Simulation summary

crystal & space group & method & result \\
\hline
Ba4Au3Si20 & Pm-3n & r2SCAN meta-GGA & C11 140 GPa; C12 58.1 GPa; C44 47.1 GPa \\
PdTi2S4 & C2/m & r2SCAN meta-GGA & C46 -21.7 GPa \\